Calculated properties

Within r²SCAN, the (101) surface of Na2Ba3Ca5B6N12 (P-1) (remark: may be polar) is found to have a surface energy γ of 0.93 J/m^2.
Nb3WIr2Pt6 (C2) was studied in r²SCAN, where its mass density equals 17.96 g/cm³, its cohesive energy of the solid equals 6.90 eV/atom and its DOS at the Fermi level equals 0.56 per eV per atom.
Within r²SCAN, a (01-12) slab of CaCu3 (#166) is found to have an E_vac − EF of 3.27 eV.
Ti15S28 (#150) was studied in r2SCAN+rVV10 (remark: the magnetic order is undecided), where its magnetic moment equals 0.00 Bohr magnetons per atom.
Within r²SCAN, a (116) slab of D022 TaPt3 (#139) is found to have an E_vac − EF of 4.80 eV.
Within r²SCAN, a (0001) slab of HfTi2Sn3B2O9N2 (#149) is found to have a surface energy γ of 0.02 J/m^2.
Within r2SCAN, against HSE06's band edges, the Cl(i) defect in SrAlSi5O2N7 (#1) is found to have an EC − ED of 3.27 eV, an ionisation energy of the defect's deepest level with respect to the closer band edge of 1.79 eV and an acceptor ionisation energy (EA − EV) of 1.79 eV.
Within r²SCAN, LuV17B36 (#191) is found to have a V/N of 7.9 Å3/atom.
Zn4GaAlAs2Se4 (C222) was studied in r²SCAN, where its computed band gap Eg equals 1.52 eV.
Within r²SCAN, Pd2CuAs6 (Pca21) is found to have a bulk modulus B of 111 GPa.
Within r²SCAN, the (001) surface of Rh2BiSb (P21/m) is found to have a r2SCAN molecular adsorption energy of H2 of -0.24 eV.
Within r2SCANh, Li3Nb2VO6 (#63) is found to have a computed band gap Eg of 1.88 eV.
Lu2CrO6 (#11) was studied in r2SCAN+U, where its mass density equals 7.22 g/cm³ and its decomposition energy (negative if stable) equals -27 meV/atom.
A (131) slab of NiPd5 (#65) was studied in r²SCAN, where its E_vac − EF equals 4.99 eV.
Within r²SCAN, a neutral N vacancy in HfTi5N5 (C2/m) (N-rich) is found to have an energy of formation of 3.28 eV.
Within r2SCAN+rVV10, a neutral S vacancy in Ca4Sc7HfZr4AsS23 (P1) (S-rich) is found to have an energy of formation of 3.91 eV.
BaNiF6 (#166) was studied in r2SCAN+U, where its computed band gap Eg equals 2.41 eV.
Within r²SCAN, K2BiF7 (#14) is found to have an electron self-trapping energy of 1.10 eV, a depth of the electron polaron state below the conduction band minimum of 2.48 eV and an electron self-trapping energy at a metal or metalloid site of 1.10 eV.
CoNi3Ge4 (#6) was studied in r²SCAN, where its bulk modulus B equals 157 GPa.
LiSrSb (#62) was studied in an optimally tuned hybrid (PBE-based), where its tuned amount of Fock exchange in the short range equals 32.1 % and its Wannier spread Ω of the orbital used for tuning equals 4.22 Å².
Within r²SCAN, Cu8HgCd15In7BS32 (P1) is found to have a computed volume deformation potential aV of the bandgap of -2.97 eV and a pressure derivative of the band gap of 45.3 meV per GPa.
A (0001) slab of TiV2C2 (#166) was studied in LDA, where its E_vac − EF equals 4.80 eV.
V2W4O17 (C2/m) was studied in r²SCAN, where its bulk modulus B equals 42 GPa.
Within r2SCAN+rVV10, the (0001) surface of MgZn2Cl6 (P-31m) is found to have an ionization energy of 8.24 eV.